We ran RPBE on rescaled r²SCAN geometries on an additional C atom in a-MoN (in one cell, at the highest saddle of the easiest endless path, with nearby atoms N 1.95, N 1.97, Mo 2.01, Mo 2.10, Mo 2.15 Å away, without zero-point energy) (remark: not checked against measurements; for H in metallic glasses such barriers are mostly above the measured ones; a learned potential made the glass) and found that its activation energy for carbon permeation per atom, relative to diamond is 3.35 eV. When the Ge–H bond of GeH$_2$(GeH$_3$)–H, a germanium cluster model, cleaved by water with H$_3$PO$_4$ assisting, in water (direct mechanism with no adduct intermediate, 3 additional explicit waters, etchant concentration 1 mol/L) is calculated with LC-ωPBE-D3(BJ)/SMD//B3LYP-D4 (remark: this method missed its lab check; ωB97M-V's barriers for Ge and SiGe are far above those from measured etch rates), the maximum Gibbs energy rise from the reactants or any minimum to a later transition state at 25 °C is 155.0 kJ mol⁻¹ and the base-10 logarithm of the per-bond Eyring rate in s⁻¹ at 25 °C and an etchant concentration of 1 mol L⁻¹ is -14.4. We ran HSE06 on r²SCAN geometries (VASP) on interstitial copper at a coherent (111) twin boundary in cubic boron arsenide (BAs) (space group F$\bar{4}$3m) (rotation twin, q = +1) (remark: not checked against measurements; uncertain by about 0.005 eV from the potential step across the fault) and found that its minimum segregation energy over sites in the planar fault, for the side of the polar fault on which the defect has the lower energy, negative if bound to the fault is 0.010 eV and its minimum segregation energy over sites near the planar fault, for the side of the polar fault on which the defect has the lower energy, negative if bound to the fault is -0.007 eV. When the transition state of the gas-phase insertion TaH3Cp2 + SiCl2 → TaH2(SiHCl2)Cp2 (singlet path) is calculated with ωB97X-D3(BJ), the imaginary frequency ν‡ (absolute value) is 155 cm^-1 and the sum of Hirshfeld charges on the atoms of the first reactant is 0.39 e.